Computed values

monoclinic Sc2RuSi2 in C2/m / r2SCAN / B_0 129 GPa
monoclinic Ga35RuN36 in Cm / r2SCAN / B_0 195 GPa
Y20InSi11 in Amm2 / r2SCAN / B_0 73 GPa
orthorhombic Sc3RhZn2 in Cmmm / r2SCAN / B_0 99 GPa
rhombohedral K5CuSb2 in R-3m / r2SCAN / B_0 17 GPa
GdGaF6 in R-3 / r2SCAN / B_0 11 GPa
orthorhombic CaRhAs2 in Cmcm / r2SCAN / B_0 91 GPa
Nb5GaSn2 in I4/mcm / r²SCAN+rVV10 / B_0 172 GPa
tetragonal Ga2SnTe in I-42d / r2SCAN / B_0 44 GPa
hexagonal YRh3B2 in P6/mmm / r2SCAN / B_0 225 GPa
orthorhombic Ca3Au2Bi2 in Immm / r²SCAN+rVV10 / B_0 49 GPa
rhombohedral Ta7V6 in R-3m / PBEsol / B_0 210 GPa